We ran PBEsol on tetragonal OSb2Sr4 (#107) and found that its theoretical band gap is 0.90 eV.